DFT results

## Sr2ZrTiO6 (space group P4mm)
PBE0 results
calculated minimum direct energy gap: 4.915 eV